DFT results

compound, space group, measured, theory, remark, result
trigonal Cu2Ge2HI3, "P3m1, trigonal", -, HSE06+D3, -, computed smallest direct gap 0.97 eV; computed E_gap with SO coupling 0.70 eV; volumetric mass density 5.49 g/cm³; energy above the lowest-energy combination of other phases 80 meV atom⁻¹
tetragonal Ag2CuTaTe4, "P-42m, tetragonal", -, HSE06 hybrid DFT, -, computed smallest direct gap 2.28 eV; volumetric mass density 6.32 g/cm³; energy above the lowest-energy combination of other phases -2 meV atom⁻¹
WMo3O6, P1, -, r2SCAN+U, -, computed smallest direct gap 2.81 eV
trigonal AlSi2C2N, "P3m1, trigonal", -, HSE06 hybrid DFT, -, computed smallest direct gap 4.03 eV; volumetric mass density 3.24 g/cm³; energy above the lowest-energy combination of other phases 41 meV atom⁻¹
monoclinic Ca2Ru2O7, "P21, monoclinic", -, HSE06 hybrid DFT, -, computed smallest direct gap 1.77 eV
BeZn8As6, P21, -, HSE06 hybrid DFT, -, computed smallest direct gap 0.67 eV
tetragonal ZnSeO4, "I-4, tetragonal", -, HSE06 hybrid DFT, -, computed smallest direct gap 5.77 eV; computed E_gap with SO coupling 5.31 eV
monoclinic MoB2O6, "C2, monoclinic", -, HSE06 hybrid DFT, -, computed smallest direct gap 5.82 eV; computed E_gap with SO coupling 5.82 eV; volumetric mass density 2.37 g/cm³; energy above the lowest-energy combination of other phases 52 meV atom⁻¹
orthorhombic LiGa6Si, "Cmc21, orthorhombic", -, HSE06 hybrid DFT, -, computed smallest direct gap 1.31 eV
Mg4Sn3O10, P-1, -, r2SCAN meta-GGA, -, computed smallest direct gap 3.38 eV
PtS, P42/m, "PtS (tetragonal, B17, P42/mmc): band gap = 0.64 eV (polycrystal, thermal gap, p-type)", HSE06 hybrid DFT, -, computed smallest direct gap 1.36 eV
BiTa3S6, P6322, -, HSE06 hybrid DFT, -, computed smallest direct gap 0.20 eV; volumetric mass density 7.65 g/cm³
monoclinic BiMgBeO2(AsO4), "P21/c, monoclinic", -, HSE06 hybrid DFT, -, computed smallest direct gap 4.78 eV; volumetric mass density 5.92 g/cm³; energy above the lowest-energy combination of other phases 64 meV atom⁻¹
Li2Ti3Pt2AuAl3, Imm2, -, B3LYP, -, computed smallest direct gap 1.83 eV; computed E_gap with SO coupling 1.77 eV; volumetric mass density 7.90 g/cm³; energy above the lowest-energy combination of other phases -10 meV atom⁻¹
LaNdRhIrO6, R3, -, HSE06 hybrid DFT, 4f levels left out, computed smallest direct gap 2.44 eV
orthorhombic MgTa2O4, "Pbcn, orthorhombic", -, HSE06 hybrid DFT, -, computed smallest direct gap 2.65 eV
rhombohedral TmRhZrRuTe2, "R3m, rhombohedral", -, HSE06 hybrid DFT, 4f levels left out, computed smallest direct gap 1.20 eV
monoclinic SiO(O2), "C2/c, monoclinic", -, HSE06 hybrid DFT, -, computed smallest direct gap 6.31 eV
tetragonal YAgTe2, "P-421m, tetragonal", -, HSE06 hybrid DFT, -, computed smallest direct gap 1.48 eV
rhombohedral Ca6La6ScGa12Hf6SbO48, "R-3, rhombohedral", -, r2SCANh, -, computed smallest direct gap 2.85 eV; volumetric mass density 6.21 g/cm³; energy above the lowest-energy combination of other phases -8 meV atom⁻¹
monoclinic NiPSe3, "C2/m, monoclinic", optical gap = 1.2 eV, HSE06 hybrid DFT, -, computed smallest direct gap 2.42 eV
rhombohedral MgScAlTiO6, "R3, rhombohedral", -, HSE06 hybrid DFT, -, computed smallest direct gap 5.48 eV
cubic FeN, "F-43m, cubic", -, r2SCAN meta-GGA, -, computed smallest direct gap 0.84 eV
tetragonal HgCd3Se4, "P-4m2, tetragonal", -, HSE06 hybrid DFT, -, computed smallest direct gap 1.04 eV
Mg3BeSi2O8, R3, -, HSE06 hybrid DFT, -, computed smallest direct gap 6.46 eV
monoclinic As2Se3, "C2/m, monoclinic", "As2Se3 (phase not stated): smallest direct gap = 2.0 eV (single crystal, 300 K, optical absorption)", r2SCAN+rVV10, -, computed smallest direct gap 0.80 eV
(NO)2(B2F7)(BF4), C2, -, HSE06 hybrid DFT, -, computed smallest direct gap 5.25 eV
monoclinic Ba3SrGa4Al2O12Te, "Cm, monoclinic", -, HSE06 hybrid DFT, -, computed smallest direct gap 3.17 eV; computed E_gap with SO coupling 2.98 eV
rhombohedral Ru3IrSb9Te3, "R3, rhombohedral", -, r2SCAN meta-GGA, -, computed smallest direct gap 0.63 eV
monoclinic Al4Si3O12, "C2/m, monoclinic", -, HSE06 hybrid DFT, -, computed smallest direct gap 6.58 eV
stannite Cu2CdGeSe4, I-42m, "band gap = 1.29 eV (α, stannite type)", HSE06 hybrid DFT, -, computed smallest direct gap 0.85 eV
monoclinic Ga2Se5, "C2, monoclinic", -, HSE06 hybrid DFT, -, computed smallest direct gap 2.43 eV; computed E_gap with SO coupling 2.09 eV